Computed values

BeCN2 (Pna21) was studied in DFT (r2SCAN), where its formation energy equals -0.5 eV/atom.
Within r2SCAN+rVV10, Ca₂TeI₂ (R-3m, No. 166) is found to have a formation energy of -1.9 eV/atom.
Within DFT-PBEsol, Lu₃InSe₆ (Fdd2, No. 43) is found to have a formation energy of -1.4 eV/atom.
Cu₄ZrS₄ (P-42m, No. 111) was studied in HSE06+D3, where its formation energy equals -0.6 eV/atom.
NbCd₃ (Pm-3m, No. 221) was studied in DFT (r2SCAN), where its formation energy equals 0.1 eV/atom.
Within DFT (r2SCAN), ScPt3B (P4mm) is found to have a formation energy of -0.9 eV/atom.
YOs₂Si₂ (I4/mmm, No. 139) was studied in r2SCAN+rVV10, where its formation energy equals -0.8 eV/atom.
Within DFT (r2SCAN), Cu₃Mg₂SbO₆ (C2/m, No. 12) is found to have a formation energy of -1.7 eV/atom.